Computed values

formula  case  method  remark  result
1,3-cyclohexadiene on Ru(10-15)  1.69 nm² cell, chd: 1,3-cyclohexadiene  r2SCAN+rVV10//rev-vdW-DF2  not checked against measurements  mean adsorption energy per adsorbate (negative if bound) (0.6 per nm²) -3.44 eV; mean adsorption energy per adsorbate (negative if bound) (1.2 per nm²) -3.34 eV; mean adsorption energy per adsorbate (negative if bound) (1.8 per nm²) -3.22 eV; mean adsorption energy per adsorbate (negative if bound) (2.4 per nm²) -3.07 eV; mean adsorption energy per adsorbate (negative if bound) (3.0 per nm²) -2.57 eV
alpha-cristobalite SiO2 (101) surface, single silanol coverage 4.9 /nm²  reaction O-H* + Si(nPr)Cl3 → O-SiCl3* + C3H8 (first ligand exchange), 1.63 nm² supercell  transition-state theory on ωB97M-V//r2SCAN+rVV10 with a CCSD(T) cluster correction  r2SCAN+rVV10 missed its lab check on barriers  log10 of the rate of crossing the barrier in s⁻¹ (from the gas at 1 Torr, per free site, 100 °C) -21.5; log10 of the rate of crossing the barrier in s⁻¹ (from the gas at 1 Torr, per free site, 200 °C) -17.2; log10 of the rate of crossing the barrier in s⁻¹ (from the gas at 1 Torr, per free site, 300 °C) -14.4; log10 of the rate of crossing the barrier in s⁻¹ (from the gas at 1 Torr, per free site, 400 °C) -12.4; log10 of the rate constant of crossing the barrier in s⁻¹ (from the adsorbed state, 100 °C) -16.4; log10 of the rate constant of crossing the barrier in s⁻¹ (from the adsorbed state, 200 °C) -10.5
Si impurity at the Sigma 3 (111) symmetric tilt boundary about [1-10] in bcc Mo  areal solute density 1/0.69 nm⁻²  DFT-r2SCAN  only its sign was checked against measurements  Rice-Wang change in the work of separation per solute atom (negative if embrittling) (solute left where the cleavage finds it) 0.28 eV; change in the work of separation per area (solute left where the cleavage finds it) 0.07 J/m²
bare NiAl(110)  N atom (bonded to 2 H and C, and to Al of the surface) of intact adsorbed MeNH2, coverage 1.08 per nm²  RPBE ΔSCF on r2SCAN+rVV10 geometries  not checked against measurements  core-level N 1s binding-energy shift (relative to N bonded to 2 H and C in gaseous MeNH2, after adding the adsorbate-free surface's work function) -0.14 eV